compound; case; functional; remark; ΔBE(Zn 2p) relative to the Zn mean in the defect-free film [eV]
amorphous InGaZnO4 of low density (5.24 g/cm³); "Zn atom (neighbours O at 1.86, 1.92 and 1.93 Å; nearest metal Zn at 3.06 Å), defect-free, quenched sample 1"; HSE06 ΔSCF on r²SCAN geometries; "not checked against measurements; a learned potential made the glass"; 0.64